Simulation summary

At the rev-vdW-DF2 level, WVS4 in R3m, #160 shows a near-Fermi-level density of states (DOS, window half-width ≈ 0.2 eV) of 0.355 states/eV per atom, a spin polarization near E$_{F}$ of -36.71 % and a largest local spin magnetic moment μ$_{spin}$ of 0.650 μ_B. According to hybrid DFT (HSE06), PbGeTe$_{6}$ in P4/mmm, no. 123 has a near-Fermi-level density of states (DOS, window half-width ≈ 0.2 eV) of 0.307 states/eV per atom.